Simulation summary

missing O atom with N added, near the boundary of amorphous SiO<sub>2</sub> on amorphous InGaZnO<sub>4</sub> (model 2), in the amorphous InGaZnO<sub>4</sub>, 1.2 Å away from interface 1 by HSE06 (remark: one site in one model; this method missed its lab check) => a<sub>iso</sub> (14N, atom with the most spin, q = 0) 32.1 MHz